DFT results

| crystal | case | theory | remark | result |
|---|---|---|---|---|
| Si(110) with H termination away from the reaction site | reaction SiH3* + H* → SiH2* + H2(g) (elimination from an adsorbed fragment; the group's H leaves with the other site's H) at two bonded surface atoms (Si-SiH3 and Si-H), surface supercell of 1.25 nm² | transition-state theory on HSE06-D3(BJ)//r2SCAN+rVV10 | not checked against measurements | log10 k (k in s⁻¹) at 400 °C -6.5; log10 k (k in s⁻¹) at 600 °C -2.1; log10 k (k in s⁻¹) at 800 °C 0.7; log10 k (k in s⁻¹) at 1000 °C 2.7 |
| hydroxylated α-cristobalite SiO2(101) with 4.9 single silanols per nm² | reaction O-H* + AlMe2Cl → O-AlMeCl* + CH4 (first ligand exchange), surface supercell of 1.63 nm² | transition-state theory on HSE06-D3(BJ)//r2SCAN+rVV10 | r2SCAN+rVV10 missed its lab check on barriers | log10 k (s⁻¹) for barrier crossing from the adsorbed state, 100 °C 5.3; log10 k (s⁻¹) for barrier crossing from the adsorbed state, 200 °C 7.0; log10 k (s⁻¹) for barrier crossing from the adsorbed state, 300 °C 8.1; log10 k (s⁻¹) for barrier crossing from the adsorbed state, 400 °C 8.9 |